Simulation summary

TM run on orthorhombic MgAg₂TeSe₄ in Imma, #74 (remark: doubtful: it includes the strain energy of another functional's geometry) finished: enthalpy of formation = -0.31 eV per atom
r²SCAN run on orthorhombic Y₂Pt₃Pd₃ in Pmmm, #47 finished: enthalpy of formation = -0.99 eV per atom
optB88-vdW run on cubic RaSrCaFeS₆ in F4̄3m, #216, ferromagnetically ordered (remark: doubtful: it includes the strain energy of another functional's geometry) finished: enthalpy of formation = -1.34 eV per atom
OFR2 run on tetragonal Mo₂Ir₃Zn in P4/mmm, #123 finished: enthalpy of formation = -0.31 eV per atom